DFT results

crystal & symmetry & case & method & surface energy per unit area [J/m2] \\
\hline
Pb15ZnTe16 & Im-3m & (211) surface & r²SCAN & 0.30 \\